First-principles data

- V₄WMo₃ (Pmmm): r²SCAN interband ε2 (0.5 eV) 55, interband ε2 (0.75 eV) 34, interband ε2 (1 eV) 29, interband ε2 (1.25 eV) 27, interband ε2 (1.5 eV) 28, interband ε2 (2 eV) 26